Simulation summary

According to PBE0-D3(BJ)//ωB97X-D3(BJ), the dipolar dissociation (DD) channel e⁻ + Se(SH)$_{2}$ → [SH]⁻ + [Se(SH)]⁺ + e⁻ (gas phase) (remark: not checked against measurements; a ground state's spin is unsure) has a thermochemical threshold at 0 K of 9.05 eV.
At the detailed balance with unit sticking on r²SCAN+rVV10//rev-vdW-DF2 level, Ni(iPr-dad)2 adsorbed on Si-terminated NiSi2(111) (iPr-dad: 1,4-diisopropyl-1,4-diazabutadiene) (remark: the same calculation in rev-vdW-DF2 missed its lab check on binding energies) shows a log10(k$_{des}$/s⁻¹) at 200 °C of 4.7, a log10(k$_{des}$/s⁻¹) at 300 °C of 7.1 and a log10(k$_{des}$/s⁻¹) at 400 °C of 8.8.
At the PBEsol ΔSCF on r²SCAN+rVV10 geometries level, a C atom (in C2H6ClSi; bonded to 3 H and Si; one of 2 alike) of reacted SiMe2Cl2 (split into C2H6ClSi (on Al and Ni) and Cl (on Al and Ni)) on clean (110) surface of NiAl (at a coverage of 1.08/nm²) (remark: not checked against measurements; other products may be lower) shows a core-level C 1s binding-energy shift (relative to C bonded to 3 H and Si in gaseous SiMe2Cl2, after adding the adsorbate-free surface's work function) of -1.94 eV.
At the B2GP-PLYP-D3(BJ)//ωB97X-D3(BJ) level, the gas-phase dissociative electron attachment e⁻ + Me2CO → CH3CO + CH3⁻ (parent molecule: acetone) (remark: not checked against measurements) shows a thermochemical threshold at 0 K of 3.52 eV.
At the r²SCAN+rVV10 level, the band of the antisymmetric deformation of CH3 bonded to N (4 modes per cell) at the reacting site before the step O-H* + O-SiMe2(NMe2)* → (O)2SiMe2* + HNMe2 (earlier: SiMe2(NMe2)2 binds at O-H and loses NMe2 as HNMe2) on amorphous SiO2 with 4.1 OH per nm² (1.5 nm² cell) (remark: such values missed their lab check in r2SCAN+rVV10; one small patch, and a learned potential made the glass) shows a harmonic wave number of the lowest-energy mode in the band of 1473 cm-1 and a highest harmonic frequency in the band of 1510 cm-1.
According to DFT-PBEsol, amorphous solid TaN (amorphized by a melt-quench cycle) (remark: a learned potential made the glass) has a mass density of 13.1 g/cc and a volume change from the P-6m2 crystal with as many atoms (uncertain by 0.5 points or more) of 16.6 %.
At the a collision-limit estimate on ωB97M-V//PBE0-D3(BJ) level, the gas-phase reaction MgCp(iPr) → MgCp + iPr (remark: not checked against measurements) shows a maximum possible log10 k∞ at 200 °C, k∞ in s⁻¹ of -6.9, a maximum possible log10 k∞ at 300 °C, k∞ in s⁻¹ of -2.5 and a maximum possible log10 k∞ at 400 °C, k∞ in s⁻¹ of 0.6.
At the DFT-HSE06 level, substitutional tin (Sn_Zn) with additional hydrogen near the a-Al$_{2}$O$_{3}$/a-InGaZn$_{4}$O$_{7}$ heterointerface (6.8 Å into the a-InGaZn$_{4}$O$_{7}$ from interface 1) (remark: one site in one model; not checked against measurements) shows a binding energy relative to interstitial H 6.9 Å into amorphous InGaZn$_{4}$O$_{7}$, bound positive, Fermi level at the amorphous InGaZn$_{4}$O$_{7}$ valence band edge of -0.66 eV, a binding energy of H relative to interstitial H at 6.9 Å into the amorphous InGaZn$_{4}$O$_{7}$, positive for bound, E$_{F}$ at the a-InGaZn$_{4}$O$_{7}$ midgap of -0.66 eV and a H binding energy relative to interstitial H 6.9 Å into a-InGaZn$_{4}$O$_{7}$, positive if bound, E$_{F}$ at the CBM of a-InGaZn$_{4}$O$_{7}$ of -0.50 eV.
According to r²SCAN+rVV10//rev-vdW-DF2, AlHCl$_{2}$(ads) → AlHCl(ads) + Cl(ads) on the W(110) surface (remark: the same calculation in rev-vdW-DF2 missed its lab check) has a forward activation barrier from the adsorbed reactant of 0.01 eV and a transition-state energy relative to the gas-phase reactant of -3.37 eV.
According to rev-vdW-DF2, pseudomorphic Hf on single-layer MoS$_{2}$ (remark: the same calculation in r2SCAN+rVV10 missed its lab check on wetting) has a ΔE$_{f}$ (ML 1) per atom vs. unstrained bulk metal, negative for wetting of 0.95 eV, a layer-resolved formation energy per atom, ML 2, relative to unstrained bulk metal of -0.25 eV, a layer-resolved formation energy per atom, ML 3, relative to unstrained bulk metal of 0.02 eV, a formation energy of the first monolayer per unit area, from the bulk metal and the bare substrate of 1.76 J/m^2 and an E$_{b}$(1 ML) = (E$_{slab}$ + N E$_{atom}$ − E$_{ML}$/slab)/N of 5.53 eV.
At the rev-vdW-DF2//r²SCAN+rVV10 level, the reaction [CH2O]* + HfCl4 → Cl* + [CH2O]HfCl3* at a full inhibitor layer of trimethoxy(propyl)silane (bound by Si(nPr)(OMe)3 → SiC5H13O2* + CH2O* + ½ H2; 2.0 per nm²) on clean Mo(110) (1.54 nm² supercell) (remark: not checked against measurements) shows an energy of the transition state with respect to the separated reactants of 0.48 eV, an activation energy from the adsorbed state of 0.91 eV and a reaction energy from the separated reactants to the adsorbed products of -0.65 eV.
At the r²SCAN ΔSCF on r²SCAN+rVV10 geometries level, an Al atom (in C2H6AlO; bonded to O and C, and to 2 O of the surface) of the adsorbed product of the step O-AlEt2* + H2O → O-AlEt(OH)* + C2H6 (earlier: AlEt3 monomer binds at O-H and loses Et as C2H6) on hydroxylated α-Al2O3(0001), with 15.3 bridging OH per nm² (coverage 0.73 per nm²) (remark: not checked against measurements; the product may have lower forms) shows an aluminum 2p3/2 binding energy minus that of aluminum bonded to 3 carbon atoms in gaseous AlEt3 of -1.38 eV, an initial-state part of the Al 2p3/2 shift (relative to Al bonded to 3 C in gaseous AlEt3) of -0.76 eV and a final-state (screening) part of the Al 2p3/2 shift (relative to Al bonded to 3 C in gaseous AlEt3) of -0.62 eV.
At the DFT-r2SCAN level, the I2 stacking fault on (0001) in a random wurtzite Zn0.667Mg0.333O alloy (no solute redistribution) shows a dilation normal to the fault plane of 0.052 Å.
At the rev-vdW-DF2 level, the reaction Ru(C6H6)(chd)(g) → Ru(s) + chd(g) + C6H6(g) (chd: 1,3-cyclohexadiene) (remark: this method missed its lab check, putting depositions too far uphill) shows an electronic reaction energy ΔE$_{r}$ of -0.85 eV, a Gibbs reaction energy at 200 °C, all gases at 1 bar each of -1.65 eV, a Gibbs reaction energy at 300 °C, all gases at 1 bar each of -1.80 eV and a Gibbs reaction energy at 400 °C, all gases at 1 bar each of -1.96 eV.
At the r²SCAN+rVV10//rev-vdW-DF2 level, the reaction CCCHCHCHCHCHO* → CCCHCHCHCHCO* + H* on Cu(111) (remark: the same calculation in rev-vdW-DF2 missed its lab check) shows a forward activation barrier from the adsorbed reactant of 1.50 eV.
According to DFT-PBEsol, the $\mathrm{N_{O}}$ defect in m-hafnia (3-fold O site, q = -1) has an on-site spring constant k$_{min}$ of nitrogen in the most compliant direction of 4.8 eV/Å², an intermediate principal on-site spring constant k$_{mid}$ of nitrogen of 19.6 eV/Å² and a maximum principal value of the onsite force-constant tensor Φ$_{ii}$ of the nitrogen atom of 36.4 eV/Å².
At the r²SCAN+rVV10 level, one Ga atom on free-standing monolayer h-BN with a 21.8° tilt boundary of pentagons and heptagons, with B-B bonds (where it lands from above) (remark: this method missed its lab check) shows a height relative to the layer mid-plane (negative below) of 2.36 Å.
At the r²SCAN + transition-state theory with r²SCAN vibrations level, the $\mathrm{Al_{i}}$ defect in Al$_{3}$Hf in I4/mmm, no. 139 (tetragonal D0_22-ordered, space group I4/mmm (No. 139)) (remark: this method missed its lab check on diffusion in compounds) shows a log10 of the defect diffusion coefficient along the c axis in cm²/s at 300 °C of -13.4.
At the PBEsol on r²SCAN+rVV10 geometries level, a free-standing Hf$_{0.5}$Zr$_{0.5}$O$_{2}$ slab (parent phase: tetragonal P42/nmc, orientation: (112), cation layers: 8) (clean film at a biaxial strain of +1.5%, Hf planes alternating with Zr planes, indexed to a 3.6 × 3.6 × 5.2 Å bulk cell) (remark: not checked against measurements; it may have no barrier to the lower form; only metastable) shows a surface formation energy (mean of both faces, relative to the equally strained crystal) of 1.62 J/m^2, an energy above the unstrained bulk P21/c phase of 599.3 meV per cation and an abs. face-to-face vacuum-level offset of 0.00 eV.
According to non-spin-polarized r²SCAN+rVV10//rev-vdW-DF2, SiHCl$_{2}$* → SiCl$_{2}$* + H* on ZrSi$_{2}$(021) (remark: the same calculation in rev-vdW-DF2 missed its lab check; these minima needn't be the lowest) has an intrinsic forward barrier from the minimum immediately before the transition state of 0.142 eV and a reverse reaction barrier, E$_{b}$,rev, from the minimum reached by downhill relaxation from the TS to the product side of 0.123 eV.
According to PBEsol + defect scattering theory, off-center O on the Al site in Ni$_{2}$Al$_{3}$ in P$\bar{3}$m1, no. 164 (aluminum site, Wyckoff 1a) (remark: not checked against measurements) has an isotropic average of the dilute-limit defect resistivity per at.% of 27.4 μΩ cm per at.%.
At the HSE06 (relaxed in HSE06) level, amorphous indium gallium zinc oxide (In:Ga:Zn = 4:1:1 in atomic ratio) with interstitial oxygen (mean over sites, E$_{F}$ = E$_{CBM}$, vs. ½O$_{2}$) (remark: a learned potential made the glass; not checked against measurements, and a related check on crystals missed) shows a charged-state formation energy (q = 0) of 0.77 eV, a charged-state formation energy (q = -1) of 0.41 eV and a charged-state formation energy (q = -2) of -0.71 eV.
According to LAK on r²SCAN geometries, an In atom (neighbours O at 2.04, 2.08, 2.08, 2.24 and 2.25 Å; nearest metal Ga at 3.06 Å; 5.02 Å from the defect) at an O vacancy (charge +1; the missing O was bonded to 3 Ga; nearest metals Ga at 1.7 Å, Ga at 1.8 Å, Ga at 1.9 Å, Zn at 3.5 Å and Zn at 3.5 Å) in amorphous phase of In-Ga-Zn-O with 1:3:2 cation stoichiometry (remark: not checked against measurements; a learned potential made the glass; the isotropic part lacks core polarization; this form is never the stable one in HSE06) has a ¹¹⁵In isotropic hyperfine coupling constant of 60.8 MHz, a smallest-magnitude eigenvalue of the In-115 hyperfine matrix of 58.1 MHz, a second-strongest principal hyperfine coupling to the indium-115 nucleus of 58.6 MHz and a ¹¹⁵In A-tensor principal value (largest by absolute value) of 65.8 MHz.
According to HISS, the $\mathrm{Fe_{i}}$ defect in β-silicon nitride in P6$_{3}$/m, no. 176 (μ$_{tot}$(q = 0) = 2 μB, μ$_{tot}$(q = -1) = 3 μB, q = 0 in a metastable atomic configuration) (remark: a lower electronic state was found; this method missed its lab check) has an acceptor ionization energy (0/-) of 3.32 eV and a (0/-) thermodynamic transition level below the conduction band edge of 3.30 eV.
According to PBEsol on HSE06 geometries, a nearest-neighbor $\mathrm{V_{P}}$–$\mathrm{V_{In}}$ pair in ZB indium(III) phosphide (charge -1, spin 1/2, about C3v symmetry, nucleus: In with 3 P at 2.53 to 2.54 Å, with the most spin, mean of 3 alike) (remark: this charge is never the stable one) has a net spin within the atom's Voronoi cell of 0.187 electrons.
According to PBEsol ΔSCF on r²SCAN+rVV10 geometries, a C atom (in C9H15Pt; bonded to 3 H and Pt; C-Pt 2.04 Å; one of 2 alike) of the adsorbed product of the step Pt(MeCp)Me3 → C9H15Pt* + H* (Pt(MeCp)Me3 dissociates at a C-H bond of the ring's methyl) on clean Ir(111) (at a coverage of 0.98/nm²) (remark: its lab check passed, but had no case like this; the product may have lower forms; a charge-transfer final state, so the main line may lie higher) has a binding energy of the C 1s photoemission line (zero at the Fermi level, calibrated using one measured line) of 284.20 eV.
At the DFT-r2SCAN level, an O atom (bonded to 4 In; 2.94 Å from the defect) at an O vacancy holding two H (charge 0; as two H on metals; the missing O was bonded to 2 In and 1 Zn; nearest metals In at 2.1 Å, In at 2.1 Å, Zn at 2.2 Å, In at 3.2 Å and Zn at 3.2 Å) in amorphous phase of In-Ga-Zn-O with 5:1:3 cation stoichiometry (remark: such values missed their lab check; a learned potential made the glass) shows a ¹⁷O QCC (C_Q) of -2.46 MHz and an asymmetry η$_{Q}$ of the quadrupole coupling tensor of 0.76.
According to LAK on r²SCAN geometries, InGaZnO4 (R3m) with F on 1.56% of the O sites (7.7×10²⁰ cm⁻³) (crystal with Ga and Zn in separate layers, periodic array of neutral dopants, site beside 1 Ga and 3 Zn, at the undoped r2SCAN lattice, site symmetry 3m, no spin-orbit coupling) (remark: the same calculation in HSE06 missed its lab check; another form is close in energy, and other methods may prefer it) has an E$_{F}$ − E$_{V}$ of 2.953 eV, an increase in the optical absorption threshold energy of 0.984 eV, a conduction-electron optical mass m$_{opt}$ of 0.394 m_e and an unscreened Drude plasma energy of 1.64 eV.
According to r²SCAN+rVV10//rev-vdW-DF2, the reaction Al(acac)I2* → Al(acac)I* + I* on Al-terminated θ-CuAl2(001) (acac: acetylacetonate) (remark: the same calculation in rev-vdW-DF2 missed its lab check) has a transition-state energy relative to the gas-phase reactant of -2.25 eV.
According to scalar-relativistic CCSD(T), an isolated pair of neutral Ca and Ir atoms (lowest electronic state found, relative to the separate atoms) (remark: not checked against measurements) has an interatomic potential energy U(r) at r = 0.8 Å of 386.8 eV and an interatomic potential energy U(r) at r = 0.9 Å of 230.5 eV.
At the DFT-PBEsol level, vacancies created by randomly removing Ti atoms in Ti$_{5}$Si$_{3}$ (pentatitanium trisilicide) in P6$_{3}$/mcm, no. 193 (6.2 defects per 100 lattice sites, i.e. 10% of the Ti sublattice) shows a ρ of 4.19 g/cc and a volumetric strain with respect to the ideal crystal with an equal number of sites (error bar of at least 0.5 percentage points) of -1.4 %.
At the scalar-relativistic r²SCAN level, the isolated neutral P–Pb diatomic system (unrestricted formalism, lowest electronic state obtained) shows an expectation value of the total spin-squared operator S² at r = 0.7 Å of 0.75, an expectation value of the total spin-squared operator S² at r = 0.8 Å of 0.75, an expectation value of the total spin-squared operator S² at r = 0.9 Å of 0.75, an expectation value of the total spin-squared operator S² at r = 1 Å of 0.76, an expectation value of the total spin-squared operator S² at r = 1.1 Å of 0.76 and an expectation value of the total spin-squared operator S² at r = 1.2 Å of 0.76.